Computed values

Within r²SCAN, Pd12In3Sn (space group P4/mmm) is found to have a volume of 16.0 Å³ per atom.
Within r²SCAN, orthorhombic ordered Cd0.25Hg0.75Te (space group Pmn21, No. 31) (remark: doubtful: the gap is so narrow that the bands may be crossed or inverted) is found to have a calculated smallest direct gap of 0.055 eV.
Hg7Se5Te2 (space group R3m) was studied in Stillinger-Weber (force field) (remark: without LO-TO splitting), where its highest zone-center phonon frequency equals 212 cm⁻¹.
Within HSE, monoclinic Pb3 S2 Te3 Zn2 (space group Cm, No. 8) is found to have a calculated band gap of 1.02 eV.
tetragonal Al1 Cu1 V1 (space group P4/nmm, No. 129) was studied in WC, where its calculated band gap equals 0.00 eV.
Within LDA, cubic H6 Mg2 Ru1 (space group Fm-3m, No. 225) (at 12 GPa) is found to have a hole mass (harmonic mean over directions) of 0.795 m_e.
cubic Cd1 Cu4 Sc1 (space group F-43m, No. 216) was studied in MACE-MPA-0 (machine-learned potential), where its longitudinal speed of sound in a polycrystal equals 4.764 km/s, its transverse speed of sound in a polycrystal equals 2.534 km/s and its elastic Debye temperature equals 343.2 K.
Within r²SCAN, tetragonal Al1 Bi1 O6 Pb2 (space group I4/m, No. 87) is found to have a volume of 12.8 Å³ per atom.
Within GGA-PBEsol, MnCu5 (space group Cmmm) is found to have a volume of 11.7 Å³ per atom.
Within r²SCAN, rhombohedral Cd1 Cl6 Ti1 (space group R-3, No. 148) is found to have a density of 3.277 g/cm³, a mean distance to the nearest neighbour of 2.387 Å, a lattice constant a of 6.205 Å, a lattice constant c of 17.01 Å and a mean distance from the Ti site to its 6 nearest neighbours of 2.350 Å.
Within GGA-PBEsol, trigonal Ir2 Mg1 Sn2 (space group P-3m1, No. 164) is found to have a density of states within about 0.2 eV of the Fermi level of 0.403 states/eV per atom, a shear modulus (Hill average) of 57.10 GPa, a Young's modulus (Hill average) of 150.7 GPa, an elastic constant C11 of 198.5 GPa, an elastic constant C12 of 99.19 GPa and an elastic constant C13 of 95.37 GPa.
Within PET-OMAD-S (machine-learned potential), cubic Cu1 In1 Pd1 Zr1 (space group P-43m, No. 215) is found to have a volume of 16.7 Å³ per atom.
Within r²SCAN, rhombohedral Ca1 Cu2 Ga1 (space group R-3m, No. 166) is found to have an elastic constant C13 of 17.73 GPa, an elastic constant C33 of 90.03 GPa, an elastic constant C44 of 15.49 GPa, a Poisson's ratio (Hill average) of 0.277, a longitudinal speed of sound in a polycrystal of 4.553 km/s and a transverse speed of sound in a polycrystal of 2.528 km/s.
orthorhombic Ba2 P2 Zn1 (space group Cmc21, No. 36) was studied in GGA-PBEsol, where its volume equals 28.6 Å³ per atom.
Within Stillinger-Weber (force field), rhombohedral Hg1 Se7 Zn6 (space group R3m, No. 160) is found to have a bulk modulus of 62 GPa.
monoclinic S1 Sb2 Te2 (space group P2/m, No. 10) (-2% uniaxial strain along [010]) was studied in HSE06+D3, where its lattice constant a equals 7.147 Å, its lattice constant b equals 4.043 Å, its lattice constant c equals 10.46 Å, its density equals 5.952 g/cm³, its mean distance to the nearest neighbour equals 2.792 Å and its shortest distance from Sb to its first shell of neighbours equals 2.629 Å.